Calculated properties

r2SCAN+rVV10 predicts that NaCuCl$_{3}$ (sodium copper chloride) (P$\bar{1}$, triclinic) has a net magnetic moment of 0.00 μB/atom. DFT (r2SCAN) gives Zn$_{3}$Al$_{24}$O$_{40}$ (zinc aluminum oxide) (Cm, monoclinic) a net magnetic moment of 0.03 μB/atom. DFT (r2SCAN) gives intermetallic CaY$_{2}$Mg (P4mm, tetragonal) a net magnetic moment of 0.30 μB/atom. r2SCAN+rVV10 predicts that K2LiNp3S8 (P1) has a net magnetic moment of 0.57 μB/atom. r2SCAN+U gives LiY$_{5}$Mo$_{2}$O$_{12}$ (lithium yttrium molybdenum oxide) (Cm, monoclinic) a net magnetic moment of 0.00 μB/atom. r2SCAN+U predicts that Tl2BaNp3O12 (C2/m) has a net magnetic moment of 0.06 μB/atom. r2SCAN+U predicts that CrNbF$_{6}$ (chromium niobium fluoride) (P$\bar{1}$, triclinic) has a net magnetic moment of 0.00 μB/atom. DFT (r2SCAN) gives AgRuO$_{4}$ (silver ruthenium oxide) (I4$_{1}$/a, tetragonal) a net magnetic moment of 0.00 μB/atom. r2SCAN+U gives RaV$_{2}$(P$_{2}$O$_{7}$)$_{2}$ (P$\bar{1}$, triclinic) a net magnetic moment of 0.19 μB/atom. DFT (r2SCAN) gives CoAuZn5 (P4/mmm) a net magnetic moment of 0.00 μB/atom. r2SCAN+U gives Ba2W3O10 (C2/m) a net magnetic moment of 0.00 μB/atom. DFT (r2SCAN) gives MnFePtGa (Imm2) a net magnetic moment of 0.00 μB/atom. DFT (r2SCAN) predicts that CeGdO$_{2}$S (P3m1, trigonal) has a net magnetic moment of 1.20 μB/atom. DFT (r2SCAN) predicts that Li3RbS12U4 (Im-3) has a net magnetic moment of 0.00 μB/atom. r2SCAN+U predicts that AgBiCoF$_{6}$ (silver bismuth cobalt fluoride) (P$\bar{3}$1c, trigonal) has a net magnetic moment of 0.00 μB/atom. r2SCAN+U predicts that CuNiP$_{2}$O$_{7}$ (P$\bar{1}$, triclinic) has a net magnetic moment of 0.00 μB/atom. r2SCAN+rVV10 predicts that C$_{10}$H$_{6}$Br$_{2}$Cl$_{4}$CuN$_{2}$ (C2/c, monoclinic) has a net magnetic moment of 0.00 μB/atom. r2SCAN+U gives CuTiF6 (I4/mmm) a net magnetic moment of 0.00 μB/atom. DFT (r2SCAN) gives Ba4Sr2Pd (C2/m) a net magnetic moment of 0.00 μB/atom. DFT (r2SCAN) gives intermetallic La$_{5}$Al (C2/m, monoclinic) a net magnetic moment of 0.00 μB/atom. DFT (r2SCAN) gives SrNp(PO$_{4}$)$_{2}$ (Cmce, orthorhombic) a net magnetic moment of 0.00 μB/atom. DFT (r2SCAN) gives Mn2Co3Ga (P-3m1) a net magnetic moment of 0.00 μB/atom. r2SCAN+U predicts that CsNaWF6 (P-31c) has a net magnetic moment of 0.22 μB/atom. DFT (r2SCAN) predicts that SnIrO$_{4}$ (tin iridium oxide) (Cmmm, orthorhombic) has a net magnetic moment of 0.00 μB/atom.